## formation of cyclo[CH(O)CHCH2CHCHCH]* and H* from cyclo[CH(O)CHCH2CH2CHCH]* on the Rh(211) facet
rev-vdW-DF2 results
remark: not checked against measurements
ΔE_rxn (species adsorbed separately): -0.55 eV

## amorphous SiO2 with a surface OH density of 4.1 nm⁻², N atom (in C4H12N, which has no bond to the surface; bonded to 2 H and 2 C; donating 2 H bonds to O) of reacted HNEt2 (turned into C4H12N (with H from the slab, with no bond to the surface)), coverage 0.69 per nm²
r2SCAN on r2SCAN+rVV10 geometries results
remark: one small patch, and a learned potential made the glass; the surface is metastable, as it has a lower form; other products may be lower
ground-state q_Bader(N): -1.21 e
Bader charge of N with the core hole (hole charge included): -1.24 e
increase in the adsorbate's Bader electron population with the core hole (an overestimate of the charge transfer): 0.13

## m-HfO2, Pd_Hf, net spin 0 μB at charge -2 and 1 μB at charge -3
HISS results
remark: the host also self-traps holes; such values missed their lab check
vertical emission energy for radiative hole capture at charge state -3: 3.49 eV
vertical photoionization energy for hole emission from charge state -2: 6.45 eV

## sinoite (Si2N2O), nearest-neighbor V_O–Al_Si pair, charge 0, spin 1/2, about C1 symmetry, nucleus: O with 2 Si at 1.62 to 1.63 Å, 3.72 Å from the atom with the most spin, mean of 2 alike
r2SCAN on HSE06 geometries results
remark: this charge is never the stable one; in a test radical the isotropic part was over 25% off the all-electron value
¹⁷O isotropic hyperfine coupling constant: -4.66 MHz
electron–nuclear dipolar coupling constant T for ¹⁷O (A∥ = A_iso + 2T): -0.53 MHz

## the gas-phase dissociative electron attachment e⁻ + BMe2(iPr) → BMe(iPr) + CH3⁻
CCSD(T)//ωB97X-D3(BJ) results
remark: not checked against measurements
0 K thermochemical threshold energy: 4.34 eV

## gas-phase dissociative ionization e⁻ + MeSH → CH3⁺ + SH + 2 e⁻, parent molecule: methanethiol
r2SCAN-D4//ωB97X-D3(BJ) results
remark: not checked against measurements
0 K thermochemical threshold energy: 13.07 eV

## gaseous SnCp⁻, triplet, rearranged, anion of: (cyclopentadienyl)tin
ωB97M-V//ωB97X-D3(BJ) results
remark: the singlet is spin-contaminated, so the true gap is probably about twice this
singlet–triplet electronic energy gap (ES − ET): 0.17 eV

## amorphous phase of InGaZnO4 (270 K/ps quench), O atom (bonded to 2 In and 1 Ga; 3.98 Å from the defect) at interstitial H (charge -1; as H on metal; nearest metals In at 1.7 Å, Zn at 3.0 Å, Ga at 3.2 Å, Zn at 3.4 Å and Zn at 3.5 Å)
HSE06 on r2SCAN geometries results
remark: such values missed their lab check; a learned potential made the glass; usually not the lowest form at this charge
nuclear quadrupole coupling constant C_Q of ¹⁷O: 6.29 MHz

## Ir (Fm-3m, no. 225), vacancy-mediated Cu diffusion, on Ir's site, paired with a vacancy of Ir
DFT-r2SCAN results
net Bader charge of the Cu atom in the transition state: 0.34 e
magnetic moment of Cu at the transition state: 0.0 μ_B
V_rel (saddle point): -4.5 Å^3
shortest Cu–Ir separation in the transition-state geometry: 2.42 angstrom

## Hf5CuPb3 (P63/mcm), r2SCAN structure
HSE06 + Boltzmann transport with a constant relaxation time results
remark: the same calculation in r2SCAN missed its lab check on Hall coefficients for a constant mean free path; a component's sign depends on the scattering that is assumed; may not be converged; so anisotropic that a polycrystal's value can lie far from the mean
low-field Hall coefficient R0 for H ∥ a at T = 295 K: -1.68 ×10⁻¹⁰ m³/C
ordinary Hall coefficient R0 in the low-field limit (T = 295 K, H ∥ c, negative for electrons): -2.76 ×10⁻¹⁰ m³/C
ordinary ⟨RH⟩ (295 K, B → 0, orientation average): -2.04 ×10⁻¹⁰ m³/C

## OH-terminated amorphous Al2O3 (7.2 OH nm⁻²), reaction [C3H7O]* + MoCl5 → Cl* + [C3H7O]MoCl4 at a full inhibitor layer of isopropanol (bound by iPrOH + OH* → C3H7O* + H2O; 3.6 per nm²), 1.11 nm² cell
HSE06-D3(BJ)//r2SCAN+rVV10 results
remark: not checked against measurements; one patch of a glass that a learned potential made; the slab has a lower form
reaction energy to the fully separated products, referenced to the separated reactants: -0.28 eV

## interstitial hydrogen in amorphous indium gallium zinc oxide (In:Ga:Zn = 1:2:1), mean over 3 sites with 1 Ga around the site
DFT-HSE06 results
remark: a learned potential made the glass; not checked against measurements; in r2SCAN it would probably ionise first at some sites; a larger cell would probably lower r2SCAN's barrier at some sites
lowest single-hop barrier from metal-bound H to hydroxyl, charge state -1: 1.36 eV